We ran PET-MAD-S 1.6 (machine-learned potential) on HfO4Ti [P-42_1m, #113] ((001) biaxial strain, ε = -1.6%) and found that its strain energy E_s is 6.926 meV per atom and its direction-averaged in-plane stress σ_ip (positive for tension) is -6.195 GPa.